DFT results

formula; space group; case; method; remark; result; observed
SrPtWO6; No. 149; -; PET-OMAD-S (machine-learned potential); without LO-TO splitting; ω_max(Γ) 771 cm-1; -
MoPt2Se5Te; No. 8; -; HSE; -; theoretical E_gap 0.5 eV; -
HgZn3S4; No. 38; -; Stillinger-Weber (force field); -; volume 21 Å³ per atom; -
CuGa3As2Se2; No. 115; -; HSE; -; "theoretical largest eigenvalue gap in the neighborhood of the Fermi level 0.958 eV; theoretical highest occupied to lowest unoccupied eigenvalue gap 0.958 eV"; -
PdCuAsO; No. 129; -; r²SCAN; -; "a 3.918 Å; c lattice constant 8.604 Å; density ρ 6.561 g/cc; ⟨dNN⟩ 2.226 Å; minimum interatomic distance 1.982 Å"; -
ScGeTe3; No. 11; free-standing 2D crystal, 2 layers thick; r²SCAN+rVV10; -; cleaving energy 0.3 J m⁻²; -
LaNb2O6; C2/m; (010) surface, 8.1 Å film; r²SCAN; -; "⟨dNN⟩ 1.966 Å; film thickness t from the outermost nuclear positions 6.676 Å; minimum interatomic distance 1.796 Å"; -
CdSiP2; I-42d; V substituting for Cd, 1 in 10; GGA-PBEsol; -; "total spin magnetic moment of the cell 3 μ_B; maximum site-projected spin moment 2.095 μ_B"; -
Fr2AsCl5; No. 107; tellurium incorporated on the chlorine sublattice (site 2 of 2), 1-in-20 replacement; GGA-PBEsol; -; "total spin magnetic moment of the cell 1 μ_B; maximum site-projected spin moment 0.470 μ_B"; -
Zr4N; -; (110)-oriented film, ~11 Å thick; r²SCAN; -; DOS near EF (about ±0.2 eV) 0.902 states/eV per atom; -
Ni2In3; No. 164; rhenium incorporated on the nickel sublattice, 1-in-12 replacement; HSE; -; DOS near EF (about ±0.4 eV) 0.306 states/eV per atom; -
SbAsO3; -; free-standing 2D crystal; DFT-LDA; -; ionisation energy 6.1 eV; -
Pt3B; P2221; Al substituting for B, 1 in 8; HSE; -; DOS near EF (about ±0.4 eV) 0.362 states/eV per atom; -
(10-10)-oriented AuBi surface; No. 194; 7.9 Å thin film; HSEsol; doubtful: it includes the strain energy of another functional's geometry; surface energy 0.5 J m⁻²; -
SrTiSi2O7; No. 63; iron incorporated on the silicon sublattice, 1-in-8 replacement; WC; doubtful: it includes the strain energy of another functional's geometry; substitution energy E_sub 5.9 eV; -
(001)-oriented VW5Mo6 surface; No. 71; 13.3 Å thin film; HSE; -; WF 4.7 eV; -
CuGe2P3; No. 9; -; r²SCAN0; -; "theoretical largest eigenvalue gap in the neighborhood of the Fermi level 1.438 eV; theoretical highest occupied to lowest unoccupied eigenvalue gap 1.438 eV"; CuGe2P3 (phase not stated): band gap = 0.9 eV (298 K)
IrBi2; C2/m; (110) surface, 7.8 Å film; GGA-PBEsol; -; WF 4.4 eV; -
Ba2SrV2O8; No. 166; neutral vacancy on the vanadium sublattice, 26 atoms/cell; HSE; doubtful: the cell's symmetry or starting geometry may have kept it from a lower structure; "theoretical largest eigenvalue gap in the neighborhood of the Fermi level 1.742 eV; theoretical highest occupied to lowest unoccupied eigenvalue gap 1.742 eV; total spin magnetic moment of the cell 1 μ_B; maximum site-projected spin moment 0.273 μ_B"; -
Cs2PtBi2; No. 63; -; GGA-PBEsol; -; heat of formation -0.4 eV atom⁻¹; -
BaIr2BAs; No. 107; germanium incorporated on the arsenic sublattice, 1-in-5 replacement; r²SCAN+SOC; -; DOS near EF (about ±0.4 eV) 0.365 states/eV per atom; -
HfAg8; No. 139; -; MACE-MPA-0 (machine-learned potential); -; "polycrystalline shear modulus in the Voigt-Reuss-Hill approximation 26.52 GPa; aggregate Young's modulus Y (VRH) 72.42 GPa; elastic stiffness c11 128.2 GPa; elastic stiffness c12 56.94 GPa; elastic stiffness c13 83.02 GPa; elastic stiffness c33 105.5 GPa"; -
Zr3Ti3CoSe2; No. 189; -; r²SCAN+rVV10; -; DOS near EF (about ±0.4 eV) 0.736 states/eV per atom; -
Zr3Mn2Zn; P4/mmm; (110) surface, 4.5 Å film; r²SCAN; -; magnetic moment 0.5 μB/atom; -